Calculated properties

Task: estimate the HSE06 result for GdCoGe3 (Pmn21).
Answer: magnetization M 1.39 μ_B/atom

Task: estimate the r2SCAN result for MnCo5Tl6 (Cmmm) (+1% biaxial strain in the (001) plane).
Answer: magnetization M 0.94 μ_B/atom